We ran PBEsol on ruthenium substituting for cobalt (RuCo) in BiCoLa3 (space group #166) (1 in 7) and found that its energy of substitution is -0.03 eV.
When phosphorus substituting for boron (PB) in Rh6BSn4 (space group #194) (1 in 4) is calculated with PET-OMat-S (machine-learned potential), the energy of substitution is 0.12 eV.
When cadmium substituting for copper (CdCu) in copper aluminum diselenide (space group #84) (1 in 8) is calculated with r²SCAN+D3(BJ)-ATM (remark: doubtful: it includes the strain energy of another functional's geometry), the energy of substitution is 0.55 eV.
We ran PET-OMat-S (machine-learned potential) on antimony substituting for tin (SbSn) (next to 2 Bi, 6 Sc and 4 Sn) in BiSn3Sc2 (space group #141) (1 in 12) and found that its energy of substitution is -0.08 eV.
When cadmium substituting for copper (CdCu) in CuAuZr (space group #187) (1 in 12) is calculated with r²SCAN, the energy of substitution is 0.14 eV.
We ran PBEsol on aluminum substituting for silicon (AlSi) in ordered Si0.5Ge0.5 (space group #59) (1 in 16) and found that its energy of substitution is 0.51 eV.
When As substituting for O (site 6 of 7) in Zn2SeMoO7 (space group P21) (1 in 28) is calculated with LDA (remark: doubtful: it includes the strain energy of another functional's geometry), the energy of substitution is 6.40 eV.
We ran MACE-MPA-0 (machine-learned potential) on aluminum substituting for cobalt (AlCo) (next to 8 Co, 2 Nb and 2 W) in Co9WNbTi (space group #38) (1 in 18) and found that its energy of substitution is -0.16 eV.